Calculated properties

Q: What does PBE+D3(BJ) give for Hf2ZrS6 [R-3] (+2% biaxial strain in the (0001) plane) (remark: without LO-TO splitting)?
A: The top zone-centre optical mode is 319 1/cm.